First-principles data

[PET-OMat-S (machine-learned potential)] Pb3S2Se [C2/c], -0.8% biaxial strain in the (001) plane: strain energy per atom = 0.683 meV/atom, mean in-plane stress (negative in compression) = -0.497 GPa
[MACE-MPA-0 (machine-learned potential)] hexagonal beta-CuCNS, +1% biaxial strain parallel to (10-10): strain energy per atom = 1.263 meV/atom, mean in-plane stress (negative in compression) = 1.127 GPa
[r2SCAN+D3(BJ)] ScSb2Se2S2Br [C2/m], under uniaxial strain of +1% in the [010] direction: strain energy per atom = 0.633 meV/atom, uniaxial stress (tension positive) = 0.815 GPa
[DFT-PBEsol] InAl2P2As [P3m1], ε_biax = +4.5% in the (10-10) plane, all other strains zero: strain energy per atom = 46.48 meV/atom, mean in-plane stress (negative in compression) = 6.603 GPa
[PET-OMat-S (machine-learned potential)] VTl2F4 [I4/mmm], +2.4% biaxial strain in the (001) plane, other dimensions held: strain energy per atom = 6.948 meV/atom, mean in-plane stress (negative in compression) = 2.378 GPa
[OFR2] ordered Si0.5Ge0.25Sn0.25 [Fmm2], under uniaxial strain of +0.5% in the [001] direction: strain energy per atom = -0.225 meV/atom, uniaxial stress (tension positive) = 0.446 GPa
[SOGGA] PoO2 [Fm-3m], ε_biax = +3% in the (001) plane, all other strains zero: strain energy per atom = 29.80 meV/atom, mean in-plane stress (negative in compression) = 11.60 GPa
[HSE06+D3(BJ)] ZrSn2Se4Te2 [P3m1], +1.5% biaxial strain parallel to (0001): strain energy per atom = 3.596 meV/atom, mean in-plane stress (negative in compression) = 1.563 GPa
[SevenNet-l3i5 (machine-learned potential)] ilmenite-type NaMnCl3, -3% biaxial strain parallel to (11-20): strain energy per atom = 6.278 meV/atom, mean in-plane stress (negative in compression) = -1.445 GPa
[DFT (r2SCAN)] Ag2O3 [Fdd2], -1.5% uniaxial strain along [001]: strain energy per atom = 0.346 meV/atom, uniaxial stress (tension positive) = -0.597 GPa
[DFT (r2SCAN)] Th2NAsO [P3m1], ε_biax = +1.5% in the (0001) plane, all other strains zero: strain energy per atom = 8.287 meV/atom, mean in-plane stress (negative in compression) = 4.247 GPa
[Stillinger-Weber (force field)] Hg5SSeTe3 [R3m], [0001] axis strained by +2%, remaining dimensions unchanged: strain energy per atom = 2.821 meV/atom, uniaxial stress (tension positive) = 1.460 GPa